First-principles data

compound  case  method  ¹⁴N isotropic hyperfine coupling constant [MHz]  dipolar hyperfine coupling T of ¹⁴N (A∥ = A_iso + 2T) [MHz]  C_Q(¹⁴N) [MHz]  ∫(ρ↑ − ρ↓) dV over the atom's Voronoi cell [electrons]
AlN (aluminum nitride)  Ti_Al-Zn_Al associate, charge +1, spin 1/2, about Cs symmetry, nucleus: N with 4 Al at 1.89 to 1.90 Å, 2.93 Å from the atom with the most spin  DD-PBE0 on HSE06 geometries  2.72  2.75  0.34  0.049